Calculated properties

## C₆H₈N₂NiO₄S [#63]
r²SCAN+rVV10 results
average atomic basin volume of nitrogen from Bader analysis: 12.0 Å³
average atomic basin volume of hydrogen from Bader analysis: 4.3 Å³
average atomic basin volume of nickel from Bader analysis: 9.4 Å³
average atomic basin volume of carbon from Bader analysis: 9.8 Å³
average atomic basin volume of oxygen from Bader analysis: 14.0 Å³
average atomic basin volume of sulfur from Bader analysis: 3.5 Å³